DFT results

TM run on L12 Pt3Mn [Pm-3m], ruthenium at the platinum position, 1 in 24 (remark: doubtful) finished: density of electronic states g(E) within roughly 0.4 eV on either side of the Fermi level = 0.798 states/eV per atom, DOS spin polarization near E_F = 26.77 %, net spin magnetization integrated over the cell = 32.27 μB, maximum local spin moment = 3.810 μB
rev-vdW-DF2 run on TiIrGa5 [P4/mmm], Si substituting for Ga (11-fold site), 5% Si finished: density of electronic states g(E) within roughly 0.4 eV on either side of the Fermi level = 0.472 states/eV per atom
DFT (PBEsol) run on Ca2ZnNBi [P4/mmm] finished: density of electronic states g(E) within roughly 0.4 eV on either side of the Fermi level = 0.135 states/eV per atom, G_VRH = 44.63 GPa, Hill Young's modulus E_H = 109.5 GPa, elastic tensor component C11 = 119.3 GPa, elastic tensor component C12 = 16.60 GPa, elastic tensor component C13 = 53.58 GPa
DFT (PBEsol) run on CrRb2F6 [Fm-3m], neutral vacant fluorine site, 36-atom cell finished: density of electronic states g(E) within roughly 0.4 eV on either side of the Fermi level = 0.472 states/eV per atom, DOS spin polarization near E_F = 100 %, net spin magnetization integrated over the cell = 9 μB, maximum local spin moment = 2.005 μB